Calculated properties

Calculations on the gas-phase formation of BClF2 and BCl2F from BF3 and BCl3 via ligand exchange with ωB97X-D3(BJ) yield a length of the reacting B–F bond in the first reactant of 1.32 Å, a first-reactant Mayer bond order for the B–F bond that undergoes reaction of 1.25, a net charge on the B atom in reactant 1 by Hirshfeld partitioning of 0.43 e, a length of the reacting B–Cl bond in the second reactant of 1.74 Å, a B–Cl Mayer bond order in the second reactant (reacting bond) of 1.33 and a Hirshfeld charge at the B center of the second reactant of 0.16 e.

Calculations on the reaction Ru(C6H6)(chd) → Ru(C6H6)* + chd (Ru(C6H6)(chd) = (benzene)(1,3-cyclohexadiene)ruthenium) on AlN(0001), with NH2 on three in four of the top Al atoms and NH3 on the rest (1.00 nm² cell) with r2SCAN+rVV10 (remark: not checked against measurements; the polar slab has an unscreened field) yield an energy of the adsorbed products relative to the separated reactants of 1.58 eV, a reaction energy from the separated reactants to the separated products of 2.25 eV and an energy cost of desorbing the volatile by-product of 0.67 eV.

Calculations on the gas-phase dissociative ionization e⁻ + AsHMe2 → AsHMe + CH3⁺ + 2 e⁻ with PBE0-D3(BJ)//ωB97X-D3(BJ) (remark: not checked against measurements) yield a thermochemical onset at 0 K of 12.65 eV.

With ωB97M-V/SMD//B3LYP-D4 with no outer waters, we obtain for aqueous [AuI2]⁻ (linear, singlet) an IAO charge on Au of 0.25 e and a mean IAO partial charge on the I ligands of -0.62 e.

Calculations on Si–O bond cleavage in SiF3-OSiH3 (a cluster model of SiO2) by F⁻ in aqueous solution (3 further explicit waters, etchant at 1 mol/L, associative path) with DLPNO-CCSD(T)/CBS//B3LYP-D4 plus ωB97M-V/SMD solvation (remark: this method missed its lab check; no saddle was found, so a constrained structure stands in for it; in ωB97M-V/SMD it lies below a neighboring minimum, so is no barrier from that side) yield a free energy of the Si–F bond-forming transition state TS1 relative to the isolated reactants at 25 °C of 30.1 kJ mol⁻¹.

With r2SCAN+rVV10, we obtain for a bilayer of α-In2Se3 (fourfold side down) on α-In2Se3 (fourfold side up) midway between AcBbA BcCaB and AcBbA CaAbC stacking (at -2% biaxial strain, sites lettered from the bottom, anions in capitals) (remark: not checked against measurements; a layer's own planes slip at some shifts, so it may keep its form only by symmetry) a stacking energy relative to AcBbA BcCaB of 17.34 meV per unit cell and an interlayer separation measured between the facing planes of atoms of 3.297 Å.

Calculations on the splitting of SiH3SiH* into SiH3* and SiH* on the TaSi2(10-12) surface with silicon as the outermost layer with harmonic transition-state theory on rev-vdW-DF2 (remark: this method missed its lab check on barriers) yield a log10 of the forward rate constant in s⁻¹ at 200 °C of 6.2, a log10 of the forward rate constant in s⁻¹ at 300 °C of 7.5, a log10 of the forward rate constant in s⁻¹ at 400 °C of 8.3 and a log10 of the reverse rate constant in s⁻¹ at 300 °C, per site at unit coverages of 5.1.

With rev-vdW-DF2, we obtain for the reaction Al(CH3CH(CH2)CH3)(Me-amd)* → Al(Me-amd)* + CH3CH(CH2)CH3* on Al-terminated RuAl(100) (Me-amd: N,N'-dimethylacetamidinate) (remark: this method missed its lab check; the barrier may be far too high, as the path may not begin at the reactant's lowest pose) an activation energy from the adsorbed reactant of 1.17 eV.

With rev-vdW-DF2, we obtain for the surface dissociation step CH2N* + * → CH2* + N* on Al/Co-terminated CoAl(110) (remark: not checked against measurements) a reaction energy with each species adsorbed separately of 0.30 eV.

With PBEsol with spin–orbit coupling + Landauer transport, we obtain for boron at a coherent Σ3 (111)[1-10] twin boundary in face-centered cubic iridium (interstitial, 3.12 solute atoms per nm²) (remark: the same calculation in r2SCAN missed its lab check on pure metals' clean boundaries; the solute hardly binds there; the solute's site lies off the boundary plane; may not be converged) an excess specific resistance relative to the clean boundary of 0.085 fΩ m², a resistance-area product of 0.223 fΩ m², a mean electron reflectance of 28.8 % and a Landauer conductance per unit cross-sectional area of 1.292 ×10¹⁵ S/m².

With rev-vdW-DF2 with spin-orbit coupling, we obtain for antiparallel bilayer HfSe2 with AbC AcB stacking (under a vertical pressure of 1 GPa, sites lettered from the bottom, anions in capitals) (remark: not checked against measurements) an E_v(Γ) vs. top-surface vacuum level of -5.386 eV, a layer 1 contribution to the VBM (layers counted from the bottom) of 76 %, a layer 2 contribution to the VBM (layers counted from the bottom) of 24 %, a vacuum-aligned CBM at M (top-side vacuum reference) of -5.164 eV, a CBM weight on layer 1 from the bottom of 6 % and a CBM weight on layer 2 from the bottom of 94 %.

With r2SCAN+rVV10, we obtain for Al-doped polar orthorhombic HfO2 (Pca2₁) with Al on 12.5% of cation sites and charge-compensating vacancies on 3.12% of O sites (stress-free, one quasi-random Hf28Al4O62 cell) (remark: a more distorted form of the stress-free polar phase is lower) a theoretical density of 9.647 g/cc and an effective polar-mode frequency of 284 1/cm.

Calculations on a 4-atom molybdenum cluster on the α-cristobalite SiO2(101) surface functionalized with 4.9 NH2 groups per nm² (unreacted with the surface) with r2SCAN+rVV10 (remark: this method missed its lab check; may include a change of the surface itself; the surface is metastable, as it has a lower form) yield an energy of the heaped or upright form less the flat-lying form of -0.44 eV.

Calculations on Al on Sn's site in rutile SnO2 in P42/mnm (in its lowest form at each charge) with DD-r2SCAN (remark: the supercell may bias an open shell's anisotropy; not checked against measurements) yield a dΔE_f/dε for (001) in-plane biaxial strain (positive in tension), q = +1, ε_F = 0 at the VBM of 61 meV/%, a rate of change of the formation energy with uniaxial-stress tensile strain along [100], q = +1, Fermi energy at the valence band edge, lowest value over orientations of 9 meV/% and a formation energy change per unit tensile strain under [100] uniaxial stress, highest value over orientations, q = +1, E_F at the valence band maximum of 15 meV/%.

With PBE0-D3(BJ)/SMD//B3LYP-D4, we obtain for the aqueous cleavage of the Si-Cl bond of Si(SiH3)3-Cl (a cluster model of silicon after a halogen's etch) by HF2⁻ (3 further explicit waters, etchant at 1 mol/L, direct path with no adduct) (remark: this method missed its lab check; rough, as its top isn't a saddle) a free energy of activation ΔG_act (25 °C, max. rise from reactants or any prior minimum, even off-path) of 61.6 kJ mol⁻¹ and a lg(k/s⁻¹) per bond from Eyring theory at 25 °C and c(etchant) = 1 mol/L of 2.0.

Calculations on an isolated slab with 6 metal-atom layers built from bulk P21/c HfO2 in the (-111) orientation (bare, doped with 2 Dy for Hf and 1 O vacancy per 44 Å² cell, dopants in the second cation layer) with one-shot HSE06 on r2SCAN+rVV10 orbitals and geometries (remark: not checked against measurements; the k-mesh can miss a band edge; 4f levels left out) yield a dopant-side surface ionization potential of 7.10 eV, an IP (far surface) of 7.16 eV, an electron affinity χ on the dopant side of 2.03 eV, an electron affinity E_ea of the film face away from the dopants of 2.09 eV and a calculated band-gap energy (counting any surface states) of 5.08 eV.